Calculated properties

crystal & system & method & average interatomic distance in the bonds that stretch [Å] & Cartesian interatomic force constant along the bond [eV/Å²] \\
\hline
otherwise clean Si(001)-(2×1) surface & band of the Si-H stretch of SiH bonded to three Si (2 modes per cell) at the reacting site before the step H* + H* → H2(g) (at the two atoms of one dimer (Si-H and Si-H)), slab model with a cell area of 2.4 nm² & r²SCAN+rVV10 & 1.491 & 16.2 \\